Computed values

- copper (Fm-3m), indium impurity atom on the (111) facet, surface: unreconstructed (557), step type: A, terrace width: 12.4 Å, step length per In: 7.6 Å, substitution site: step-foot Cu (top layer): DFT (PBEsol) z − z(unrelaxed step edge) -1.52 Å, lateral position relative to the bulk-terminated step edge (lower-terrace side positive) 1.63 Å, nearest In–Cu separation 2.52 Å
- platinum (Fm-3m), copper impurity atom on the (111) facet, unreconstructed stepped (332) surface, 12.8 Å wide terraces, close-packed B steps with triangular microfacets, one step-edge Pt replaced by Cu every 8.3 Å along the edge: DFT (PBEsol) z − z(unrelaxed step edge) -0.16 Å, lateral position relative to the bulk-terminated step edge (lower-terrace side positive) -0.24 Å, nearest Cu–Pt separation 2.53 Å
- ruthenium metal (P6₃/mmc), Cl adatom on the (0001) surface, unreconstructed vicinal (01-19) surface, close-packed A-type step (square microfacet), alternating A and B steps, average terrace width 10.5 Å, one Cl per 8.1 Å of step length, Cl in an fcc hollow site at the step, bound to 1 step-edge and 2 terrace Ru atoms: DFT (PBEsol) z − z(unrelaxed step edge) 1.81 Å, lateral position relative to the bulk-terminated step edge (lower-terrace side positive) -1.45 Å, nearest Cl–Ru separation 2.42 Å
- molybdenum (Im-3m), silver impurity atom on the (110) facet, stepped (5 4 -1) surface without reconstruction, 11.5 Å terraces, steps parallel to [1-11], one first-layer Mo at the bottom of the step replaced by Ag every 8.1 Å along the step: DFT (PBEsol) z − z(unrelaxed step edge) -1.83 Å, lateral position relative to the bulk-terminated step edge (lower-terrace side positive) 1.54 Å, nearest Ag–Mo separation 2.71 Å